Simulation summary

TiIrZnCu in F-43m by DFT-HSE06 => formation energy -0.31 eV per atom